{"formula": "substitutional N on the O site in amorphous In-Ga-O (In:Ga = 2:1)", "case": "O site originally coordinated by two Ga (1.92, 1.94 Å) and one In (2.06 Å), Fermi level at the CBM, referenced to ½N2 and ½O2", "xc": "r2SCAN", "remark": "a learned potential made the glass; not checked against measurements, and a related check on crystals missed; one site in one model", "E_f (q = +1) [eV]": 3.96}
{"formula": "wurtzite Al0.86Sc0.14N(0001) film sandwiched between two Pt(111) electrodes under short-circuit boundary conditions", "case": "film: 8 cation layers, single domain, alloy ordering: zigzag minority-cation chains, electrodes: FCC Pt strained to film, interfaces: abrupt", "xc": "LDA on r2SCAN+rVV10 geometries", "remark": "the same calculation in r2SCAN+rVV10 missed its lab check; includes any change in the interface's bonding", "ΔΦB for electrons (P away from electrode − P toward electrode) [eV]": -0.18}